First-principles data

When HgCdSe2 (C2/c) is calculated with r2SCAN+rVV10, the volume per atom is 26.0 Å³ per atom.
We ran r2SCAN on La2CdGa2 (P4/mbm) and found that its volume per atom is 26.3 Å³ per atom.
We ran r2SCAN+rVV10 on CsLiHgS2 (Cmme) and found that its volume per atom is 25.4 Å³ per atom.
When Li3Co2O5 (P-1) is calculated with r2SCAN+U, the volume per atom is 8.0 Å³ per atom.
We ran r2SCAN on TiOsPt2 (P4/mmm) and found that its volume per atom is 14.7 Å³ per atom.
When Tl2NiCoCl6 (P4/mmm) is calculated with r2SCAN+U+rVV10, the volume per atom is 22.6 Å³ per atom.
When Ag2AlBS4 (P2221) is calculated with r2SCAN, the volume per atom is 18.6 Å³ per atom.
We ran PBE on CsAsO3 (Pbcm) and found that its volume per atom is 24.4 Å³ per atom.
When K3SbO4 (I-42m) is calculated with r2SCAN, the volume per atom is 20.2 Å³ per atom.
We ran PBEsol on Rh3CuGa2 (P-3m1) and found that its volume per atom is 13.1 Å³ per atom.
We ran r2SCAN on TlLuF6 (P-6) and found that its volume per atom is 12.8 Å³ per atom.
We ran PBE on GdSI (Pmmn) and found that its volume per atom is 39.9 Å³ per atom.
When CsFeSnF6 (F-43m) is calculated with r2SCAN+U, the volume per atom is 18.4 Å³ per atom.
When FeAl3O6 (R3) is calculated with PBEsol, the volume per atom is 8.9 Å³ per atom.
When SrMn2N2 (P-3m1) is calculated with r2SCAN+rVV10, the volume per atom is 13.7 Å³ per atom.
We ran r2SCAN on RuOsTe4 (P21/c) and found that its volume per atom is 22.2 Å³ per atom.